Computed values

## reaction Ir(MeCp)(chd)* → Ir(chd)* + (MeCp)* on Ir(111) precovered with 3.7 NH per nm², 1.61 nm² cell, chd: 1,3-cyclohexadiene
harmonic transition-state theory on optB88-vdW//rev-vdW-DF2 results
remark: the same calculation in rev-vdW-DF2 missed its lab check on clean surfaces' barriers; the search may have missed a lower arrangement of the layer; DFT didn't follow the whole path; may be too fast, as any rise to the separated fragments isn't counted
200 °C forward rate constant, log10(k/s⁻¹): 1.9
300 °C forward rate constant, log10(k/s⁻¹): 3.8
400 °C forward rate constant, log10(k/s⁻¹): 5.2

## elementary step C$_{2}$H$_{2}$* + * → CHC* + H* on Ru(10$\bar{1}$5)
harmonic transition-state theory on rev-vdW-DF2 results
remark: this method missed its lab check on barriers
200 °C forward rate constant, log10(k/s⁻¹): 12.5
300 °C forward rate constant, log10(k/s⁻¹): 12.6
400 °C forward rate constant, log10(k/s⁻¹): 12.7
common logarithm of the rate constant of the back reaction in s⁻¹ per site, at 300 °C and unit coverages: 7.1
log10 of the reaction probability per gas-surface collision at 300 °C: 0.0

## the reaction Ta(N(CH3)2)* → Ta(CH3NCH2)* + H* on Al-terminated Al3Ta(110)
harmonic transition-state theory on r2SCAN+rVV10//rev-vdW-DF2 results
remark: the same calculation in rev-vdW-DF2 missed its lab check on barriers; the barrier may be too low, as DFT didn't follow the whole path
200 °C forward rate constant, log10(k/s⁻¹): 7.3
300 °C forward rate constant, log10(k/s⁻¹): 8.0
400 °C forward rate constant, log10(k/s⁻¹): 8.5
common logarithm of the rate constant of the back reaction in s⁻¹ per site, at 300 °C and unit coverages: 11.6

## the reaction MoCl5* → MoCl4* + Cl* on Mo(110) precovered with 10.7 NH per nm², 1.12 nm² cell
harmonic transition-state theory on RPBE//rev-vdW-DF2 results
remark: the layer rearranges into a higher form than its reference, and a lower one may exist; an adsorbed state may be short-lived; the barrier may be too high, as the path starts above the reactants' lowest state; may be too fast, as any rise to the separated fragments isn't counted
200 °C forward rate constant, log10(k/s⁻¹): -8.4
300 °C forward rate constant, log10(k/s⁻¹): -4.8
400 °C forward rate constant, log10(k/s⁻¹): -2.3

## splitting of CH$_{3}$CH* into CH$_{3}$* + CH* on the mixed nitrogen/titanium-terminated TiN(100) surface
harmonic transition-state theory on optB88-vdW//rev-vdW-DF2 results
remark: the same calculation in rev-vdW-DF2 missed its lab check on barriers
200 °C forward rate constant, log10(k/s⁻¹): 0.0
300 °C forward rate constant, log10(k/s⁻¹): 2.3
400 °C forward rate constant, log10(k/s⁻¹): 4.0
common logarithm of the rate constant of the back reaction in s⁻¹ per site, at 300 °C and unit coverages: 4.9

## the reaction Ir(CH2CHCH2)(CO)2* → Ir(CO)2* + CH2CHCH2* on Al/Ir-terminated IrAl(110)
harmonic transition-state theory on optB88-vdW//rev-vdW-DF2 results
remark: the same calculation in rev-vdW-DF2 missed its lab check on barriers
200 °C forward rate constant, log10(k/s⁻¹): 5.3
300 °C forward rate constant, log10(k/s⁻¹): 6.8
400 °C forward rate constant, log10(k/s⁻¹): 7.8
common logarithm of the rate constant of the back reaction in s⁻¹ per site, at 300 °C and unit coverages: 4.6

## elementary step CH$_{3}$CH$_{2}$CH$_{2}$* + * → CH$_{3}$CHCH$_{2}$* + H* on Ni(111)
harmonic transition-state theory on optB88-vdW//rev-vdW-DF2 results
remark: the same calculation in rev-vdW-DF2 missed its lab check on barriers
200 °C forward rate constant, log10(k/s⁻¹): 11.5
300 °C forward rate constant, log10(k/s⁻¹): 11.7
400 °C forward rate constant, log10(k/s⁻¹): 11.9
common logarithm of the rate constant of the back reaction in s⁻¹ per site, at 300 °C and unit coverages: 7.7

## elementary step CH$_{2}$CHCHCH$_{2}$O* + * → CH$_{2}$CHCHCHO* + H* on Rh(211)
harmonic transition-state theory on optB88-vdW//rev-vdW-DF2 results
remark: the same calculation in rev-vdW-DF2 missed its lab check on barriers
200 °C forward rate constant, log10(k/s⁻¹): 9.1
300 °C forward rate constant, log10(k/s⁻¹): 9.8
400 °C forward rate constant, log10(k/s⁻¹): 10.3
common logarithm of the rate constant of the back reaction in s⁻¹ per site, at 300 °C and unit coverages: 1.8

## CH$_{2}$CCH* dissociation to CH$_{2}$CC* and H* on the Mo/N termination of β-Mo$_{2}$N(001)
harmonic transition-state theory on optB88-vdW//rev-vdW-DF2 results
remark: the same calculation in rev-vdW-DF2 missed its lab check on barriers; the program warned about an electronic state
200 °C forward rate constant, log10(k/s⁻¹): 10.5
300 °C forward rate constant, log10(k/s⁻¹): 10.9
400 °C forward rate constant, log10(k/s⁻¹): 11.2
common logarithm of the rate constant of the back reaction in s⁻¹ per site, at 300 °C and unit coverages: 8.8

## the reaction HCN* → CN* + H* on Ni/Si-terminated NiSi(010) (axes b < a < c)
harmonic transition-state theory on optB88-vdW//rev-vdW-DF2 results
remark: the same calculation in rev-vdW-DF2 missed its lab check on barriers; the surface itself rearranges
200 °C forward rate constant, log10(k/s⁻¹): 1.5
300 °C forward rate constant, log10(k/s⁻¹): 3.6
400 °C forward rate constant, log10(k/s⁻¹): 5.1
common logarithm of the rate constant of the back reaction in s⁻¹ per site, at 300 °C and unit coverages: 4.2
log10 of the reaction probability per gas-surface collision at 300 °C: 0.0

## SiHCl$_{2}$* → SiHCl* + Cl* on the Mo/Si-terminated (110) surface of tetragonal MoSi$_{2}$
harmonic transition-state theory on optB88-vdW//rev-vdW-DF2 results
remark: the same calculation in rev-vdW-DF2 missed its lab check on barriers
200 °C forward rate constant, log10(k/s⁻¹): 12.3
300 °C forward rate constant, log10(k/s⁻¹): 12.5
400 °C forward rate constant, log10(k/s⁻¹): 12.6
common logarithm of the rate constant of the back reaction in s⁻¹ per site, at 300 °C and unit coverages: 9.7

## splitting of CHCHCHCHC* into CHCHCHC* + CH* on the mixed aluminum/nickel-terminated NiAl(110) surface
harmonic transition-state theory on rev-vdW-DF2 results
remark: this method missed its lab check on barriers
200 °C forward rate constant, log10(k/s⁻¹): -2.8
300 °C forward rate constant, log10(k/s⁻¹): 0.0
400 °C forward rate constant, log10(k/s⁻¹): 1.9
common logarithm of the rate constant of the back reaction in s⁻¹ per site, at 300 °C and unit coverages: 3.6

## dissociation of adsorbed Al(CH$_{3}$)I into Al(CH$_{3}$)* and I* on Al-terminated Al$_{3}$Ti(110)
harmonic transition-state theory on RPBE//rev-vdW-DF2 results
200 °C forward rate constant, log10(k/s⁻¹): 11.9
300 °C forward rate constant, log10(k/s⁻¹): 12.0
400 °C forward rate constant, log10(k/s⁻¹): 12.0
common logarithm of the rate constant of the back reaction in s⁻¹ per site, at 300 °C and unit coverages: 11.7

## elementary step WI$_{4}$* + * → WI$_{3}$* + I* on tetragonal WSi$_{2}$(112) with Si termination
harmonic transition-state theory on RPBE//rev-vdW-DF2 results
remark: the surface itself rearranges
200 °C forward rate constant, log10(k/s⁻¹): 12.0
300 °C forward rate constant, log10(k/s⁻¹): 12.1
400 °C forward rate constant, log10(k/s⁻¹): 12.1
common logarithm of the rate constant of the back reaction in s⁻¹ per site, at 300 °C and unit coverages: -6.1

## the reaction CHOH* → COH* + H* on Cu(111)
harmonic transition-state theory on optB88-vdW//rev-vdW-DF2 results
remark: the same calculation in rev-vdW-DF2 missed its lab check on barriers
200 °C forward rate constant, log10(k/s⁻¹): 5.5
300 °C forward rate constant, log10(k/s⁻¹): 6.8
400 °C forward rate constant, log10(k/s⁻¹): 7.8
common logarithm of the rate constant of the back reaction in s⁻¹ per site, at 300 °C and unit coverages: 7.9

## HCN(ads) → CN(ads) + H(ads) on CoAl(110) with mixed Al/Co termination
harmonic transition-state theory on rev-vdW-DF2 results
remark: this method missed its lab check on barriers
200 °C forward rate constant, log10(k/s⁻¹): 4.6
300 °C forward rate constant, log10(k/s⁻¹): 6.2
400 °C forward rate constant, log10(k/s⁻¹): 7.4
common logarithm of the rate constant of the back reaction in s⁻¹ per site, at 300 °C and unit coverages: 4.3
log10 of the reaction probability per gas-surface collision at 300 °C: 0.0